{"formula": "Si dangling bond (backed by three Si) with added F near the interface of HfO2/SiO2 on Si(001)", "case": "at a depth of 0.6 Å in Si, measured from interface 1 between its upper (001) face and SiO2", "xc": "HSE06", "remark": "one site in one model; the site was built around H, so may be tight; a lower structure may be missing; not checked against measurements", "F binding energy for a Fermi level at the top of the Si valence band, measured from interstitial F lying 6.5 Å into the Si (positive means bound) [eV]": 2.40, "energy released on capture of an interstitial F atom from 6.5 Å inside the Si with the Fermi level midway between the VBM and CBM of Si [eV]": 2.97, "E_bind w.r.t. interstitial F lying 6.5 Å into the Si (εF = E_CBM of Si, positive if exothermic) [eV]": 2.69}